loss of one O atom from adsorbed CH$_3$O to the surface, forming CH$_3$* and O*, on Al-terminated Al$_3$Ti(110) / r2SCAN+rVV10//rev-vdW-DF2 (remark: the same calculation in rev-vdW-DF2 missed its lab check; may include the slab's own magnetism) / activation energy (E$_a$) relative to the adsorbed reactant state 0.92 eV
W(110) with a terrace Cl coverage of 5.3 nm⁻², etch step *WCl3 + *Cl → WCl4(g) (the W is an adatom, and takes Cl from the terrace), 1.13 nm² supercell / rev-vdW-DF2//r2SCAN+rVV10 (remark: not checked against measurements; the open-shell product is less sure) / overall activation energy with desorption included, taken as the largest climb from any state to a later one 5.16 eV
gas-phase dissociative ionization e⁻ + PhOMe → C7H7O (SMILES [CH2]Oc1ccccc1) + H⁺ + 2 e⁻, parent molecule: anisole / CCSD(T)//ωB97X-D3(BJ) / thermochemical threshold at 0 K 17.75 eV
gas-phase ion-pair formation e⁻ + SnH2(OMe) → SnH2⁻ + OCH3⁺ (rearranged) + e⁻ / B2GP-PLYP-D3(BJ)//ωB97X-D3(BJ) (remark: not checked against measurements) / thermochemical threshold at 0 K 8.25 eV